At the rev-vdW-DF2 level, loss of one Cl atom from adsorbed WOCl4 to the surface, forming WOCl3* and Cl*, on Si-terminated WSi2(112) in the tetragonal phase (remark: this method missed its lab check; the barrier may be too low, as DFT didn't follow the whole path; the saddle is mainly another motion than the bond's breaking) shows a forward barrier Ea,fwd, referenced to the adsorbed reactant of 0.36 eV and a transition-state level on the energy profile, with the gas-phase reactant as zero of -1.96 eV.
At the r2SCAN-D4/SMD//B3LYP-D4 level, silicon nitride Si-N hydrolysis (aqueous, H2PO4⁻-assisted, cluster model SiF3-NHSiH3) (3 added explicit waters, c(etchant) = 1 mol/L, along the associative path) (remark: this method missed its lab check) shows a Gibbs free energy of intermediate 7 (adduct) relative to the separated reactants at 25 °C of -36.2 kJ/mol, a Gibbs energy of the eighth transition state relative to the separated reactants (Si-N breaks, 25 °C) of -12.0 kJ/mol and a Gibbs free energy change from the separated reactants to the product complex at 25 °C of -49.6 kJ/mol.